Simulation summary

r2SCAN+rVV10 gives rhombohedral Tl₂O (thallium(I) oxide) (space group R3̄m) a unit cell dimension a of 3.504 Å and a lattice parameter c of 38.20 Å. As measured, it has a = 3.516, c = 37.84 Å (anti-CdI2 polytype, rhombohedral).
CAM-B3LYP predicts that CaZnCdTeO6 (space group R3) has a calculated band gap of 6.70 eV.
rVV10 predicts that a sheet of NbCoTe2 (space group P3m1) (2 layers) (remark: doubtful) has a work function of 4.86 eV.
HSE06 predicts that the hexagonal SrNi₃Ge₂ (101̄0) surface (space group P6₃/mmc) (3.5 Å film) (remark: doubtful: it includes the strain energy of another functional's geometry) has a surface energy per unit area of 1.61 J m-2.